Computed values

Eu-Pd compound Eu<sub>5</sub>Pd<sub>2</sub> (space group C2/c, #15), (001) surface plane, d<sub>slab</sub> = 7.6 Å | DFT-r2SCAN | net spin moment: 5.25 μB/atom
Ti-Nb-Co compound Ti<sub>5</sub>NbCo<sub>4</sub> (space group P4/mmm, #123) | optB88-vdW | net spin moment: 0.23 μB/atom
iron tantalum telluride (FeTaTe<sub>3</sub>) (space group P2<sub>1</sub>/m, #11) | r²SCAN+D3(BJ) | net spin moment: 0.44 μB/atom
Tl2MnGeCl6 (space group R-3) | BEEF-vdW (remark: not the ground state) | net spin moment: 0.50 μB/atom
Ru-Co-Ni compound Ru<sub>2</sub>CoNi (space group R-3m, #166), (11-20) surface plane, d<sub>slab</sub> = 6.5 Å | DFT-PBEsol | net spin moment: 0.47 μB/atom
Ni-Fe compound Ni<sub>3</sub>Fe (space group P4/nmm, #129) | DFT-r2SCAN | net spin moment: 1.22 μB/atom; vs observed: Ni3Fe (Cu3Au type, Pm-3m): saturation moment per atom 1.2 μB (ordered, approximate)
Fe2CoAl (space group F-43m), (110) surface, 6.0 Å film | DFT-r2SCAN | net spin moment: 1.71 μB/atom
Mn2IrAl (space group F-43m), (110) surface, 4.1 Å film | r²SCAN+rVV10 | net spin moment: 2.19 μB/atom
calcium iron oxide (Ca<sub>4</sub>FeO<sub>5</sub>) (space group I4/m, #87), (110) surface plane, d<sub>slab</sub> = 10.4 Å | TASK | net spin moment: 0.40 μB/atom
europium iron phosphide (EuFe<sub>2</sub>P<sub>2</sub>) (space group I4/mmm, #139), (101) surface plane, d<sub>slab</sub> = 10.6 Å | DFT-PBEsol | net spin moment: 1.43 μB/atom
L21 TiCo<sub>2</sub>Ge | DFT-HSE06 | net spin moment: 0.50 μB/atom; vs observed: saturation moment per atom 0.5 μB (low temperature compared to Tc, SQUID magnetometry)
Cr-Ir-Rh-Pd compound CrIr<sub>4</sub>Rh<sub>2</sub>Pd (space group P-4m2, #115) | TASK (remark: doubtful) | net spin moment: 0.02 μB/atom
Fe-Rh-Zn compound Fe<sub>4</sub>Rh<sub>5</sub>Zn (space group P4/mmm, #123), (110) surface plane, d<sub>slab</sub> = 8.4 Å | DFT-PBEsol | net spin moment: 1.70 μB/atom
strontium ruthenium nickel oxide (SrRuNiO<sub>6</sub>) (space group P312, #149) | DFT-PBEsol | net spin moment: 0.22 μB/atom
inverse trirutile Cr2WO6 (space group P42/mnm), (100) surface, 9.1 Å film | DFT-PBEsol (remark: not the ground state) | net spin moment: 0.67 μB/atom
Fe6Ga (space group R-3m) | DFT-r2SCAN | net spin moment: 2.17 μB/atom
Co-Pt-Ni compound CoPt<sub>2</sub>Ni<sub>4</sub>, (100) film, ≈8-Å-thick layer with the outermost Pt substituted by Pd, indices in the ordered crystal's lattice basis | DFT-PBEsol | net spin moment: 0.77 μB/atom
(100) Ba<sub>2</sub>CoB<sub>2</sub>O<sub>6</sub> surface (space group C2/m, #12), d<sub>slab</sub> = 4.2 Å | DFT-r2SCAN (remark: not the ground state) | net spin moment: 0.27 μB/atom
Fe4Co (space group Fmmm), (010) surface, 7.9 Å film | DFT-HSE06 | net spin moment: 2.67 μB/atom
Fe3Al (space group I4/mmm), (100) surface, 4.0 Å film | DFT-HSE06 (remark: doubtful: the run may have ended in a false, metastable or unconverged electronic or spin state) | net spin moment: 2.15 μB/atom
HfZrTaTiO<sub>8</sub> (space group P2, #3) | DFT-PBEsol | net spin moment: 0.05 μB/atom
Co-Ni compound Co<sub>3</sub>Ni (space group Pmmn, #59), (100) surface plane, d<sub>slab</sub> = 4.0 Å | PBEsol+SOC | net spin moment: 1.45 μB/atom
vanadium niobium oxide (VNbO<sub>4</sub>) (space group I4<sub>1</sub>/a, #88), (001) surface plane, d<sub>slab</sub> = 7.6 Å | BEEF-vdW | net spin moment: 0.33 μB/atom
Ni-Al compound Ni<sub>4</sub>Al (space group Imma, #74) | optPBE-vdW | net spin moment: 0.09 μB/atom